Calculated properties

Ga6AsSb5 (Cm) / DFT (r2SCAN) / Ga–neighbour distance averaged over the 4 closest atoms: 2.624 Å